Calculations on ZrNbN2 (space group P4/mmm) (biaxially strained by -4.5% in the (001) plane) with PET-OMat-S (machine-learned potential) yield a strain energy of 104.7 meV/atom and a mean in-plane stress (negative in compression) of -36.60 GPa.

With MACE-MPA-0 (machine-learned potential), we obtain for In2AlAs2Sb (space group P3m1) (-2.4% biaxial strain in (0001), no Poisson relaxation) a strain energy of 12.31 meV/atom and a mean in-plane stress (negative in compression) of -2.955 GPa.

With SevenNet-0 (machine-learned potential), we obtain for calcite-type iron carbonate (biaxially strained by +2% in the (11-20) plane) a strain energy of 3.451 meV/atom and a mean in-plane stress (negative in compression) of 2.669 GPa.

With PBEsol, we obtain for zinc-blende ZnSe (space group F-43m) (-3% biaxial strain in the (001) plane) a strain energy of 11.42 meV/atom and a mean in-plane stress (negative in compression) of -2.645 GPa.

With r2SCAN, we obtain for Ti2MoPtSi4 (space group Pm) (+3% biaxial strain in (001), no Poisson relaxation) (remark: doubtful) a strain energy of 29.12 meV/atom.

With r2SCAN, we obtain for ScAlN2 (space group P3m1) (+1.5% [0001] uniaxial strain) a strain energy of 1.130 meV/atom and a uniaxial stress (+ tensile, − compressive) of 2.038 GPa.

With LDA, we obtain for rock-salt indium nitride (biaxially strained by -2.25% in the (001) plane) a strain energy of 14.26 meV/atom and a mean in-plane stress (negative in compression) of -8.555 GPa.

Calculations on In3GaTeSe3 (space group P3m1) (+2% uniaxial strain along [11-20]) with PBE+D3(BJ) yield a strain energy of 1.849 meV/atom and a uniaxial stress (+ tensile, − compressive) of 1.047 GPa.

With PBE, we obtain for Ga2SbAs (space group P3m1) (biaxially strained by +1% in the (0001) plane) a strain energy of 1.742 meV/atom and a mean in-plane stress (negative in compression) of 1.126 GPa.

With bond-order (force field), we obtain for CdZnTe2 (space group P3m1) (biaxially strained by +3% in the (0001) plane) a strain energy of 14.92 meV/atom and a mean in-plane stress (negative in compression) of 2.472 GPa.

Calculations on BaSrHf2O6 (space group P4/mmm) (+2% [010] uniaxial strain) with r2SCAN yield a strain energy of 4.439 meV/atom and a uniaxial stress (+ tensile, − compressive) of 4.979 GPa.

Calculations on Tl2ClI (space group Amm2) (-1.5% uniaxial strain along [100]) with MACE-MPA-0 (machine-learned potential) yield a strain energy of 0.318 meV/atom and a uniaxial stress (+ tensile, − compressive) of -0.171 GPa.

With non-SCC DFTB (tight binding), we obtain for wurtzite boron nitride (-2% [11-20] uniaxial strain) a strain energy of 5.777 meV/atom and a uniaxial stress (+ tensile, − compressive) of -14.96 GPa.

With PET-OMat-S (machine-learned potential), we obtain for an isolated sheet of WSSe (uniaxial Δa/a0 = +0.75%, with a the shortest lattice vector) a strain energy of 0.628 meV/atom and a uniaxial stress (tension positive) of 0.863 N/m.

With PET-OMat-S (machine-learned potential), we obtain for IrPt2NiSi4 (space group Pm) (biaxially strained by +3% in the (100) plane) a strain energy of 23.81 meV/atom and a mean in-plane stress (negative in compression) of 8.354 GPa.

With PET-OMat-S (machine-learned potential), we obtain for MnCoPt3Pd3 (space group P-4m2) (-3.6% uniaxial strain along [001], other dimensions held) a strain energy of 14.27 meV/atom and a uniaxial stress (+ tensile, − compressive) of -8.590 GPa.

Calculations on rock-salt cesium iodide (biaxially strained by -3% in the (001) plane) with LAK yield a strain energy of 12.92 meV/atom and a mean in-plane stress (negative in compression) of -1.256 GPa.

With MACE-MPA-0 (machine-learned potential), we obtain for SnGeSi4 (space group Cm) (+2.4% [100] uniaxial strain) a strain energy of 4.316 meV/atom and a uniaxial stress (+ tensile, − compressive) of 2.317 GPa.

With PET-OMat-S (machine-learned potential), we obtain for PtNi2 (space group P2/m) (biaxially strained by +1.5% in the (001) plane) a strain energy of 6.732 meV/atom and a mean in-plane stress (negative in compression) of 5.504 GPa.

Calculations on Mg2Cd6S3Se5 (space group Cm) (+1% biaxial strain in the (001) plane) with MACE-MPA-0 (machine-learned potential) yield a strain energy of 1.046 meV/atom and a mean in-plane stress (negative in compression) of 0.597 GPa.

Calculations on HfNb2MoN4 (space group P2/m) (biaxially strained by +2% in the (001) plane) with MACE-MPA-0 (machine-learned potential) yield a strain energy of 13.40 meV/atom and a mean in-plane stress (negative in compression) of 9.026 GPa.

With PET-OMAD-S (machine-learned potential), we obtain for Ge3Si3N8 (space group Imm2) (+0.75% [100] uniaxial strain) a strain energy of 0.779 meV/atom and a uniaxial stress (+ tensile, − compressive) of 3.813 GPa.

Calculations on wurtzite SiGe (space group P6_3mc) (-4.5% [11-20] uniaxial strain) with PW91 yield a strain energy of 22.07 meV/atom and a uniaxial stress (+ tensile, − compressive) of -7.194 GPa.

Calculations on Ga2AlAs2Sb (space group P3m1) (+0.5% [11-20] uniaxial strain) with r2SCAN yield a strain energy of 0.208 meV/atom and a uniaxial stress (+ tensile, − compressive) of 0.533 GPa.

With LDA, we obtain for silicon clathrate VIII (+2.4% [001] uniaxial strain) a strain energy of 4.916 meV/atom and a uniaxial stress (+ tensile, − compressive) of 3.079 GPa.

With PBEsol, we obtain for TiSO5 (space group Pnma) (-1.6% biaxial strain in the (001) plane) a strain energy of 4.500 meV/atom and a mean in-plane stress (negative in compression) of -3.027 GPa.

With SevenNet-l3i5 (machine-learned potential), we obtain for infinite-layer CaCoO2 (space group P4/mmm) (-0.8% [100] uniaxial strain) a strain energy of 0.147 meV/atom and a uniaxial stress (+ tensile, − compressive) of -0.509 GPa.

With vdW-DF-C09, we obtain for wurtzite CdSe (space group P63mc) (+1.5% biaxial strain in the (0001) plane, other dimensions held) a strain energy of 4.877 meV/atom and a mean in-plane stress (negative in compression) of 1.714 GPa.

Calculations on CdZn5S5Se (space group P3m1) (biaxially strained by -0.8% in the (10-10) plane) with PBE yield a strain energy of 1.080 meV/atom and a mean in-plane stress (negative in compression) of -0.939 GPa.

With r2SCAN, we obtain for layered perovskite rubidium lanthanum tantalate (biaxially strained by +1% in the (110) plane) a strain energy of 1.279 meV/atom and a mean in-plane stress (negative in compression) of 1.575 GPa.

With MACE-MPA-0 (machine-learned potential), we obtain for CdZn2HgSe2Te2 (space group Cmm2) (+2.25% shear deformation between [010] and [100]) a strain energy of 0.453 meV/atom and a shear stress σs of 0.215 GPa.

With BLYP, we obtain for willemite-II silicon nitride (space group I-43d) (biaxially strained by -1.5% in the (111) plane) a strain energy of 8.153 meV/atom and a mean in-plane stress (negative in compression) of -8.800 GPa.